compound, symmetry, system, functional, cleaving energy [J/m2]
ordered MoSe₀.₅Te₁.₅, Cm, "freestanding sheet, layer count 3", r²SCAN+rVV10, 0.4
AgBSe₂, P1̄, "freestanding sheet, layer count 1", r²SCAN+D3(BJ), 0.2
TiS₂, P6₃mc, "freestanding sheet, layer count 1", rVV10, 0.4
HfTiSnS₆, R3, "freestanding sheet, layer count 2", PET-OMat-S+D3(BJ) (machine-learned potential), 0.4
TiMoSe4, Cm, "sheet, 4 layers", LDA, 0.3
Zr₃NbSe₈, R3̄m, "freestanding sheet, layer count 1", r²SCAN+D3(BJ), 0.3
LaBrI₂, Cmcm, "freestanding sheet, layer count 1", r²SCAN+D3(BJ), 0.2
InRhBr₆, C2, "freestanding sheet, layer count 1", HSE06+D3, 0.1